Calculated properties

When Ti4CrMoCo2 [P4/mmm] is calculated with LAK (remark: doubtful: it includes the strain energy of another functional's geometry), the formation energy is -0.15 eV per atom.